Simulation summary

crystal	space group	case	theory	remark	result	experimental value
ScZnAlC2	P-4m2	at 3 GPa	revTPSS	-	calculated energy band gap 0.46 eV	-
SrMgF4	Cmc21	-2% biaxial strain in the (001) plane	PBE+D4	doubtful	hole effective mass (harmonic mean over directions) 5.832 m₀	-
NiSi	Fm-3m	-	optB86b-vdW	-	E_f 0.01 eV/atom	NiSi (Pnma): formation enthalpy = -20.6 kcal/mol (298 K)
orthorhombic ZrAl₂Sn	Pmm2	-	DFT (LDA)	-	DOS within ~0.2 eV of E_F 0.418 states/eV per atom	-